Q: What does MACE-MPA-0 (machine-learned potential) give for the double perovskite LiLa$_2$SbO$_6$ (010) surface (5.7-Å-thick slab)?
A: The surface energy per unit area is 1.05 J/m2.

Task: estimate the PET-OMAD-S (machine-learned potential) result for the Ca$_2$MgAu (110) surface (P4/mmm) (7.6-Å-thick slab).
Answer: surface energy per unit area 0.59 J/m2

Q: What does PET-OMat-S (machine-learned potential) give for the AuBiTe (001) surface (P2$_1$3) (6.9-Å-thick slab)?
A: The surface energy per unit area is 0.18 J/m2.

Task: estimate the r2SCAN+D3(BJ)-ATM+SOC result for the (100) surface of Au2Cu2SnSb (I4mm) (4.2 Å film).
Answer: surface energy per unit area 0.90 J/m2

Task: estimate the HISS+SOC result for the (110) surface of Ta4NbW (P4/mmm) (4.6 Å film) (remark: doubtful: it includes the strain energy of another functional's geometry).
Answer: surface energy per unit area 2.89 J/m2

Task: estimate the DFT-PBEsol result for the YCoGe$_2$ (100) surface (Cmcm) (6.1-Å-thick slab).
Answer: surface energy per unit area 1.54 J/m2

Q: What does DFT-r2SCAN give for the HfPdAs (10-10) surface (P-62m) (17.2-Å-thick slab)?
A: The surface energy per unit area is 1.57 J/m2.

Task: estimate the SevenNet-0 (machine-learned potential) result for the TiVCrMn (110) surface (P4mm) (4.1-Å-thick slab).
Answer: surface energy per unit area 2.61 J/m2

Q: What does r2SCAN+D3(BJ) give for the Ca$_3$Mg$_4$Sc (110) surface (P4/mmm) (5.3-Å-thick slab)?
A: The surface energy per unit area is 0.79 J/m2.

Q: What does DFT-r2SCAN give for the Ti$_4$IrCu (110) surface (P4/mmm) (6.4-Å-thick slab)?
A: The surface energy per unit area is 2.20 J/m2.

Task: estimate the mBEEF result for the Cu$_2$O$_3$ (110) surface (Fdd2) (7.5-Å-thick slab) (remark: doubtful: it includes the strain energy of another functional's geometry).
Answer: surface energy per unit area 0.86 J/m2

Task: estimate the HSEsol result for the Nb$_2$W$_3$Mo$_4$ (11-20) surface (P-3m1) (6.7-Å-thick slab) (remark: doubtful: it includes the strain energy of another functional's geometry).
Answer: surface energy per unit area 3.64 J/m2

Task: estimate the DFT-HSE06 result for the Rh$_4$NiSi$_2$ (0001) surface (R-3m) (13.1-Å-thick slab) (remark: doubtful: it includes the strain energy of another functional's geometry).
Answer: surface energy per unit area 1.13 J/m2

Q: What does DFT-r2SCAN give for the (100) surface of SrRuFeGe2 (I-4m2) (6.1 Å film)?
A: The surface energy per unit area is 1.31 J/m2.

Task: estimate the PET-OMat-S (machine-learned potential) result for the Ta$_5$Co (100) surface (Cmmm) (9.1-Å-thick slab).
Answer: surface energy per unit area 2.17 J/m2

Q: What does optPBE-vdW give for the (100) surface of Zr2Zn3 (Fdd2) (6.9 Å film) (remark: doubtful: it includes the strain energy of another functional's geometry)?
A: The surface energy per unit area is 1.63 J/m2.

Q: What does optB88-vdW give for the BaIr$_2$As$_2$ (100) surface (I4/mmm) (4.0-Å-thick slab) (remark: doubtful: it includes the strain energy of another functional's geometry)?
A: The surface energy per unit area is 1.17 J/m2.

Q: What does optPBE-vdW give for the (10-10) surface of Sr6PtBi2 (P-62m) (22.9 Å film) (remark: doubtful: it includes the strain energy of another functional's geometry)?
A: The surface energy per unit area is 0.48 J/m2.

Q: What does DFT-HSE06 give for the TaNiAl$_2$ (110) surface (P4/mmm) (10.0-Å-thick slab) (remark: doubtful: it includes the strain energy of another functional's geometry)?
A: The surface energy per unit area is 2.06 J/m2.

Q: What does rev-vdW-DF2 give for the Nb$_4$Sn$_3$ (101) surface (I4/mmm) (10.6-Å-thick slab) (remark: doubtful: it includes the strain energy of another functional's geometry)?
A: The surface energy per unit area is 1.80 J/m2.

Q: What does rigid-ion Morse (force field) give for the SrTiO$_3$ (10-11) surface (R-3) (8.9-Å-thick slab)?
A: The surface energy per unit area is 1.02 J/m2.

Q: What does DFT (LDA) give for the (100) Cs2HgSnTe4 surface (I-42m) (4.5 Å thick) (remark: doubtful: it includes the strain energy of another functional's geometry)?
A: The surface energy per unit area is 0.28 J/m2.

Task: estimate the DFT-r2SCAN result for the (100) surface of ZrNi2Si2 (P4/nmm) (3.8 Å film).
Answer: surface energy per unit area 1.98 J/m2

Q: What does DFT-r2SCAN give for the YAuAgIn (110) surface (F-43m) (4.9-Å-thick slab)?
A: The surface energy per unit area is 1.01 J/m2.

Task: estimate the DFT-HSE06 result for the CaFeO$_2$Cl (100) surface (C2/m) (4.7-Å-thick slab) (remark: not the ground state; doubtful: it includes the strain energy of another functional's geometry).
Answer: surface energy per unit area 0.87 J/m2

Q: What does PET-MAD-S 1.6 (machine-learned potential) give for the LuPtP (11-20) surface (P-6m2) (8.1-Å-thick slab)?
A: The surface energy per unit area is 1.59 J/m2.

Q: What does DFT (LDA) give for the Ca$_2$MgO$_3$ (11-20) surface (P-3m1) (8.1-Å-thick slab) (remark: doubtful: it includes the strain energy of another functional's geometry)?
A: The surface energy per unit area is 1.92 J/m2.

Q: What does r2SCAN+SOC give for the ScAuCuGa (110) surface (F-43m) (11.2-Å-thick slab) (remark: doubtful: it includes the strain energy of another functional's geometry)?
A: The surface energy per unit area is 1.23 J/m2.

Q: What does HSEsol give for the CoAu$_2$Zn$_5$ (100) surface (I4/mmm) (5.9-Å-thick slab) (remark: doubtful: it includes the strain energy of another functional's geometry)?
A: The surface energy per unit area is 1.34 J/m2.

Task: estimate the WC result for the (010) surface of Ag2HgGeSSe3 (Cm) (8.3 Å film) (remark: doubtful: it includes the strain energy of another functional's geometry).
Answer: surface energy per unit area 0.42 J/m2

Q: What does r2SCAN+rVV10 give for the Y$_4$PdNi (001) surface (C2/c) (7.7-Å-thick slab)?
A: The surface energy per unit area is 1.24 J/m2.

Q: What does DFT-r2SCAN give for the (100) surface of Rb2MgHF3 (Immm) (10.1 Å film)?
A: The surface energy per unit area is 0.41 J/m2.